Computed values

crystal & symmetry & system & functional & remark & result & expt. \\
\hline
Nd₃Pd₅Sn₅(313) slab & C2/m, #12 & - & r2SCAN meta-GGA & - & WF 3.87 eV & - \\
FeMo₅Ta₆ & Immm, #71 & - & r2SCAN meta-GGA & the magnetic order is undecided & maximum local magnetic moment 1.64 μB; volume magnetization μ0M 0.00 T; modulus of the electron spin polarization P(EF) 0.00 %; FM stabilisation energy against the most favourable competing order -4 meV per magnetic atom & - \\
CaCd7O8 & P-6m2 & - & r2SCAN meta-GGA & - & incompressibility 116 GPa & - \\
Au₅Li₆Na(123) slab & Immm, #71 & - & r2SCAN meta-GGA & - & WF 3.25 eV & - \\
Al₃Hf₄(112̄3) slab & P6/mmm, #191 & - & r2SCAN meta-GGA & - & WF 3.85 eV & - \\
Ag₂BaGe₂ & I4/mmm, #139 & - & r2SCAN+rVV10 & - & formation energy from the elements -0.37 eV/atom & - \\
AlCoFe₂(112) slab & Immm, #71 & - & r2SCAN meta-GGA & - & O adsorption energy (r2SCAN) -0.988 eV & - \\
AlInN₂ & P2₁, #4 & - & r2SCAN meta-GGA & - & formation energy from the elements -0.85 eV/atom & - \\
AgGeP₃Si & Cm, #8 & - & r2SCAN meta-GGA & - & formation energy from the elements -0.08 eV/atom & - \\
Ag₂BeS₄Si & I4̄, #82 & - & HSE06+D3 & - & net spin moment 0.00 μ_B/atom & - \\
HfPtSi & Pnma, #62 & - & r2SCAN meta-GGA & - & formation energy from the elements -1.16 eV/atom & - \\
MnNd₂NiO₆ & P2₁/c, #14 & - & r2SCAN+U & - & formation energy from the elements -2.80 eV/atom & - \\
inverse spinel Fe₂NiO₄(013) slab & Imma, #74 & - & r2SCAN+U & may be polar & surface energy γ 1.68 J/m^2 & - \\
Ge₃Pd₅Sc₂ & Cmc2₁, #36 & - & r2SCAN meta-GGA & - & calculated VBM–CBM gap 0.00 eV & - \\
chalcopyrite CuGaTe2 & I-42d & - & derived from a search for surface states (r2SCAN+rVV10) & may differ on a face or cut of like energy & semi-local surface gap normalised to the bulk value, Eg,surf/Eg,bulk 100 % & - \\
Mg₁₁O₃₆PbZn₂₄(100) slab & Fmm2, #42 & - & r2SCAN meta-GGA & - & surface energy γ 1.80 J/m^2 & - \\
HfN₄Sc₄ & R3̄m, #166 & - & HSE06 hybrid DFT & - & calculated VBM–CBM gap 0.00 eV & - \\
BaO₄Y₂ & Pnma, #62 & - & r2SCAN meta-GGA & - & rigidity modulus 64 GPa; modulus of elasticity 163 GPa & Young's modulus = 108 GPa (orthorhombic) \\
cobaltite (AsCoS) & - & Va_S[0] & r2SCAN meta-GGA & - & change in net magnetic moment per vacancy 0.00 μB & - \\
IrO₄Sc & P2₁/c, #14 & - & r2SCANh & - & formation energy from the elements -2.04 eV/atom & - \\
Mn₆SmSn₆(112̄2) slab & P6/mmm, #191 & - & RPBE & - & WF 3.79 eV & - \\
MnPtZn₂(211) slab & Fm3̄m, #225 & - & r2SCAN meta-GGA & - & surface energy γ 1.46 J/m^2 & - \\
Hf4N5 & I4/m & interstitial C & r2SCAN meta-GGA & - & E_bind (single C interstitial) -3.51 eV; effective volume of one added carbon atom 12.8 Å^3; C-induced change in net cell magnetic moment (one atom added) 0.00 μB & - \\
CsMn₄S₈ & R3̄m, #166 & - & r2SCAN meta-GGA & - & incompressibility 24 GPa & - \\